Calculated properties

## bare bixbyite In2O3(111), Hf atom (bonded to 4 N, and to O of the surface) of intact adsorbed Hf(NMe2)4, coverage 0.56 per nm²
r²SCAN ΔSCF on r²SCAN+rVV10 geometries results
remark: its lab check passed, but had no case like this; its calibration, in a metal, may not carry over; less sure for a transition metal in a compound
BE(Hf 4f7/2) relative to E_vac of the surface prior to adsorption (single-line experimental calibration): 20.95 eV